Computed values

When BaNi2P2 in I4/mmm is calculated with linear response in LDA, the maximum Stoner factor is 0.46.